{"compound": "cluster of 5 Ti atoms on Pt(111)", "system": "unreacted with the surface", "method": "RPBE", "remark": "the same calculation in r2SCAN+rVV10 missed its lab check; a larger cell may hold a lower, longer shape", "ΔE(upright or heaped − flat-lying) [eV]": 1.57}
{"compound": "free-standing θ-Al2O3(001) slab (C2/m) with 4 cation layers", "system": "indexed on a 11.8 × 2.9 × 5.6 Å cell, bare", "method": "HSE06 on r2SCAN+rVV10 geometries", "remark": "not checked against measurements; it may have no barrier to the lower form; only metastable; the k-mesh can miss a band edge", "EA (bulk band edge, higher-vacuum-level surface) [eV]": 4.11, "depth of the bulk conduction band minimum below vacuum on the lower-vacuum-level side [eV]": 1.68}